gas-phase ligand-exchange TS for SiH2I2 + Zn(C2H5)2 → SiH2ICH2CH3 + Zn(C2H5)I, on the S = 0 spin surface by ωB97X-D3(BJ) -> length of the developing zinc–iodine bond 2.82 Å, forming-bond Zn-I Mayer BO 0.30